Within r²SCAN, P at the (11-21)[1-100] symmetric tilt grain boundary in hcp Ru (substituting for Ru, 4.77 solute atoms per nm²) (remark: the solute changed the boundary's structure) is found to have a shortest P-Ru distance of 2.34 Å, a Bader charge of the P solute of -0.21 e and an expansion normal to the boundary, relative to the clean one of -0.10 Å.